Calculated properties

Crystal	System	Functional	Remark	net Si GPC at 400 °C [atoms/nm²]	net Ti GPC at 400 °C [atoms/nm²]
thermal ALD of TiSi2 on Si/Ti-terminated C54-TiSi2(131) (axes a < b < c) from Ti(CH3CH(CH3)O)4, then SiHCl3, then H2	doses: 10 Pa for 2 s then 100 Pa for 10 s then 100 Pa for 10 s, with 5 s purges	a mean-field microkinetic model on optB88-vdW//rev-vdW-DF2 (worse than guessing on published processes)	this model missed its lab check; growth from the precursor alone may be false; the model has no sink for the precursor's carbon, so any that stays limits growth; some by-products' volatility is assumed; saturation is unsure, as dense layers rebuild the surface; etching, with solid SiO2 favoured; that may be false, as this functional puts deposition too far uphill; the amount may depend on the film's assumed reach; etching may be this functional's error	-10	-5.0